## tetragonal Ca$_4$Ga$_2$N (I4$_1$/amd)
PET-OMAD-S (machine-learned potential) results
bulk modulus: 46 GPa

## orthorhombic Bi$_4$La$_3$SbY$_2$ (Imm2)
MACE-MPA-0 (machine-learned potential) results
shear modulus (Hill average): 27.97 GPa
Young's modulus (Hill average): 70.19 GPa
highest zone-centre vibration of the computed cell: 140.5 cm⁻¹
energy of mixing from La5Bi4Sb and Y5Bi4Sb in the Immm structure: 13.58 meV/atom
Poisson's ratio (Hill average): 0.255
longitudinal speed of sound in a polycrystal: 3.381 km/s

## tetragonal ordered TiIn$_{0.8}$Al$_{0.2}$ (P4/mmm)
SevenNet-l3i5 (machine-learned potential) results
lowest optical phonon at the zone centre (negative if imaginary): 40.82 cm⁻¹

## MgMn5O8 (I-4m2), Mo substituting for Mn (site 1 of 2), 1 in 10
DFT-PBEsol results
remark: not the ground state; doubtful: the moment doesn't fit the electron count, so bands are partly filled on this k-mesh
net spin moment of the cell: 36.88 μB
largest spin moment on one atom: 4.320 μB

## tetragonal AsLaRh$_2$Sb (P4/nmm)
r2SCAN+rVV10 results
remark: doubtful: it includes the strain energy of another functional's geometry
energy of formation: -1.05 eV/atom

## Au5Cu6Zn (Immm), Ga substituting for Au (site 2 of 3), 1 in 15
DFT-PBEsol results
substitution energy: -0.25 eV

## Mg3MnSn2Br18 (P-1)
MACE-MPA-0 (machine-learned potential) results
energy of formation: -1.00 eV/atom

## CaRuPd2Ga4 (R-3m), Hf substituting for Ca, 1 in 4
TM results
density of states within about 0.4 eV of the Fermi level: 0.401 states/eV per atom

## cubic CIn$_2$Y$_6$ (Fm$\bar{3}$m), (111) slab, 16.8 Å film
r2SCAN+D3(BJ)-ATM+SOC results
work function: 3.64 eV

## trigonal ordered InTe$_{0.375}$Se$_{0.5}$S$_{0.125}$ (P3m1), Br on the Se site (site 3 of 4), 1 in 12
DFT (LDA) results
remark: doubtful
net spin moment of the cell: 0.000 μB
largest spin moment on one atom: 0.000 μB

## MnAlSi (P4/nmm)
DFT-r2SCAN results
remark: doubtful
volume: 13.9 Å³/atom

## tetragonal TaW$_4$ (I4/m), (100) slab, 7.1 Å film
DFT-HSE06 results
density of states within about 0.2 eV of the Fermi level: 0.602 states/eV per atom

## tetragonal Cs$_2$H$_4$Pd (P4$_2$/mnm), (100) slab, 15.3 Å film
rSCAN results
electron affinity: 1.26 eV

## monoclinic CGe$_5$Si$_2$ (Cm), neutral vacancy on the C sublattice, 32-atom cell, from the pure elements
SOGGA11 results
remark: doubtful: it includes the strain energy of another functional's geometry
defect formation energy: -1.60 eV

## tetragonal Ag$_4$Au (I4/m)
DFT-PBEsol results
lowest optical phonon at the zone centre (negative if imaginary): 92.72 cm⁻¹

## monoclinic MgSe$_2$ (C2/m), (100) slab, 9.2 Å film
HISS+SOC results
remark: doubtful: it includes the strain energy of another functional's geometry
surface energy: 0.31 J/m2

## tetragonal Cu$_2$NiTi (P4/nmm), (100) slab, 9.2 Å film
DFT-PBEsol results
density of states within about 0.2 eV of the Fermi level: 0.740 states/eV per atom

## Cs2CuMnI3Cl3 (Fmm2)
DFT-HSE06 results
largest spin moment on one atom: 4.401 μB

## orthorhombic Ca$_2$Ni$_3$RhSb$_4$ (C222), Pd on the Ni site (4-fold site), 1 in 9
OFR2 results
density of states within about 0.4 eV of the Fermi level: 0.580 states/eV per atom

## monoclinic Al$_8$Mo$_3$ (C2/m), Pb on the Al site (site 4 of 4), 1 in 24
DFT-HSE06 results
density of states within about 0.4 eV of the Fermi level: 0.100 states/eV per atom

## orthorhombic Ge$_2$PdPt$_5$Si (Amm2), (010) slab, 22.8 Å film
DFT (LDA) results
work function: 5.27 eV

## monoclinic CaSeSr$_5$Te$_5$ (Cm)
DFT-r2SCAN results
remark: doubtful
mean electron mass: 0.37 m_e

## cubic Hf$_6$In$_2$S (Fm$\bar{3}$m), (111) slab, 10.5 Å film
DFT-r2SCAN results
work function: 4.12 eV

## rhombohedral Ni$_2$PtSn$_4$ (R$\bar{3}$m)
PET-OMat-S (machine-learned potential) results
elastic constant C44: 51.60 GPa
Poisson's ratio (Hill average): 0.316
longitudinal speed of sound in a polycrystal: 4.019 km/s
transverse speed of sound in a polycrystal: 2.086 km/s
elastic Debye temperature: 257.5 K